When Ni2Pt2Rh (space group No. 83) is calculated with DFT (r2SCAN), the largest atom-resolved magnetic moment is 1.00 μB, the spontaneous magnetization is 0.62 T, the absolute value of the spin polarization at E_F is 49 % and the energy change from FM to the most stable non-FM ordering is 34 meV per magnetic atom. When the (01-11) surface of CaBe2P2 (space group P-3m1) is calculated with DFT (r2SCAN), the γ_surf is 0.53 J m-2.